Computed values

With r2SCAN+U, we obtain for CsNpCl6 (R-3m) an avg. Bader charge (Cs) of 0.91 e, an avg. Bader charge (Np) of 2.41 e and an avg. Bader charge (Cl) of -0.55 e. With r2SCAN meta-GGA, we obtain for Mg14 Sn1 Zr1 (Amm2) an avg. Bader charge (Mg) of 0.45 e, an avg. Bader charge (Zr) of -3.50 e and an avg. Bader charge (Sn) of -2.64 e.